Compound	Symmetry	System	Method	Remark	Result
rhombohedral YOF	R-3m	Br-on-O substitution, with the pure elements as reservoirs	r2SCAN with HSE06 band edges	not converged with the cell's size; not checked against measurements	formation energy (EF = Eg/2) 5.34 eV; stable charge state q at midgap EF 1 e
cubic ordered Ga0.75Al0.25P	P-43m	Sn-on-Ga substitution, an ordered alloy, with the pure elements as reservoirs	r2SCAN with HSE06 band edges	not checked against measurements	formation energy (EF = Eg/2) 1.28 eV; stable charge state q at midgap EF 1 e
MgAl2O4 spinel	-	Si-on-Mg substitution, with the pure elements as reservoirs	r2SCAN with HSE06 band edges	not checked against measurements	formation energy (EF = Eg/2) 0.92 eV; stable charge state q at midgap EF 2 e
cubic ordered Mg0.75Cd0.25Te	P-43m	S-on-Te substitution, an ordered alloy, with the pure elements as reservoirs	rev-vdW-DF2 with HSE06 band edges	not checked against measurements	formation energy (EF = Eg/2) -0.91 eV; stable charge state q at midgap EF 0.00 e
cubic ordered Ga0.875Al0.125As	F-43m	Cr-on-Al substitution, an ordered alloy, with the pure elements as reservoirs	r2SCAN with HSE06 band edges	not checked against measurements	formation energy (EF = Eg/2) 1.89 eV; stable charge state q at midgap EF 0.00 e
monoclinic ordered Sc0.125Al0.875N	Cm	Pt in an interstitial position, an ordered alloy, with the pure elements as reservoirs	DFT-HSE06	a lower state may be missing; not converged with the cell's size; a hybrid suits this metal reservoir poorly; not checked against measurements	formation energy (EF = Eg/2) 4.96 eV; stable charge state q at midgap EF 0.00 e; E_f(q = +1, EF = E_VBM) 3.58 eV; E_f(q = 0, EF = E_VBM) 4.96 eV; E_f(q = -2, EF = E_VBM) 15.01 eV
rutile GeO2	P42/mnm	Pt-on-Ge substitution, with the pure elements as reservoirs	rev-vdW-DF2 with HSE06 band edges	not checked against measurements	formation energy (EF = Eg/2) 3.84 eV; stable charge state q at midgap EF 0.00 e
Al4Sb3As	P-43m	Gd on Al's site, an ordered alloy, with the pure elements as reservoirs	rev-vdW-DF2 with HSE06 band edges	the guest's 4f shell is frozen; not checked against measurements	formation energy (EF = Eg/2) 0.14 eV; stable charge state q at midgap EF 0.00 e
t-HfO2	-	Co in an interstitial position, with the pure elements as reservoirs	r2SCAN with HSE06 band edges	a lower state may be missing; not checked against measurements	formation energy (EF = Eg/2) 2.93 eV; stable charge state q at midgap EF 1 e
B-Ta2O5	C2/c	Pd on Ta's site, with the pure elements as reservoirs	r2SCAN with HSE06 band edges	not checked against measurements	formation energy (EF = Eg/2) 10.16 eV; stable charge state q at midgap EF -1 e
cubic ordered Ga0.25Al0.75P	P-43m	Co-on-Al substitution, an ordered alloy, with the pure elements as reservoirs	rev-vdW-DF2 with HSE06 band edges	not checked against measurements	formation energy (EF = Eg/2) 2.34 eV; stable charge state q at midgap EF -1 e
β-Ga2O3	-	Si-on-O substitution, on the 4i site with 3 Ga neighbours at a mean 1.87 Å, with the pure elements as reservoirs	r2SCAN with HSE06 band edges	a lower state may be missing; an unsure finite-size correction; not checked against measurements	formation energy (EF = Eg/2) 2.74 eV; stable charge state q at midgap EF 4 e
zinc-blende CdTe	F-43m	Nb on Cd's site, with the pure elements as reservoirs	DFT-HSE06	a hybrid suits this metal reservoir poorly; not checked against measurements	formation energy (EF = Eg/2) 1.53 eV; stable charge state q at midgap EF 1 e; E_f(q = +2, EF = E_VBM) 0.69 eV; E_f(q = +1, EF = E_VBM) 0.74 eV; E_f(q = 0, EF = E_VBM) 2.25 eV
tetragonal BaTiO3	P4mm	Cd on Ti's site, with the pure elements as reservoirs	rev-vdW-DF2 with HSE06 band edges	the perfect host is probably unstable at 0 K; not checked against measurements	formation energy (EF = Eg/2) 7.46 eV; stable charge state q at midgap EF -2 e
rock-salt PbSe	Fm-3m	La on Pb's site, with the pure elements as reservoirs	rev-vdW-DF2 with HSE06 band edges	not checked against measurements	formation energy (EF = Eg/2) -3.62 eV; stable charge state q at midgap EF 1 e
Ge4Se3S	P-1	Mg on Ge's site, an ordered alloy, on the 2i site with 1 S + 2 Se neighbours at a mean 2.53 Å, with the pure elements as reservoirs	rev-vdW-DF2 with HSE06 band edges	not checked against measurements	formation energy (EF = Eg/2) -1.41 eV; stable charge state q at midgap EF 0.00 e
zinc-blende ZnSe	F-43m	Ca on Zn's site, with the pure elements as reservoirs	DFT-HSE06	not checked against measurements	formation energy (EF = Eg/2) -1.33 eV; stable charge state q at midgap EF 0.00 e; E_f(q = 0, EF = E_VBM) -1.33 eV
cubic SrTiO3	Pm-3m	Br-on-O substitution, with the pure elements as reservoirs	rev-vdW-DF2 with HSE06 band edges	not converged with the cell's size; not checked against measurements	formation energy (EF = Eg/2) 4.22 eV; stable charge state q at midgap EF 1 e
cubic Sc2O3	-	Be-on-Sc substitution, on the 24d site with 6 O neighbours at a mean 2.12 Å, with the pure elements as reservoirs	r2SCAN with HSE06 band edges	not checked against measurements	formation energy (EF = Eg/2) 4.89 eV; stable charge state q at midgap EF -1 e
tetragonal ordered AlSb0.5As0.5	P-4m2	Hf-on-Al substitution, an ordered alloy, with the pure elements as reservoirs	DFT-HSE06	a hybrid suits this metal reservoir poorly; not checked against measurements	formation energy (EF = Eg/2) 0.99 eV; stable charge state q at midgap EF 1 e; E_f(q = +1, EF = E_VBM) 0.32 eV; E_f(q = 0, EF = E_VBM) 1.48 eV
galena (PbS)	Fm-3m	Si-on-S substitution, with the pure elements as reservoirs	rev-vdW-DF2 with HSE06 band edges	not checked against measurements	formation energy (EF = Eg/2) 2.97 eV; stable charge state q at midgap EF -2 e
tetragonal ordered In0.5Al0.5P	P-4m2	Sc-on-In substitution, with the pure elements as reservoirs	rev-vdW-DF2 with HSE06 band edges	not checked against measurements	formation energy (EF = Eg/2) -1.25 eV; stable charge state q at midgap EF 0.00 e
zircon (ZrSiO4)	-	Sr-on-Zr substitution, with the pure elements as reservoirs	r2SCAN with HSE06 band edges	not checked against measurements	formation energy (EF = Eg/2) 4.64 eV; stable charge state q at midgap EF -2 e
ordered Hf0.5Zr0.5O2	P21	Er-on-Hf substitution, an ordered alloy, with the pure elements as reservoirs	r2SCAN with HSE06 band edges	the guest's 4f shell is frozen; not checked against measurements	formation energy (EF = Eg/2) 0.76 eV; stable charge state q at midgap EF -1 e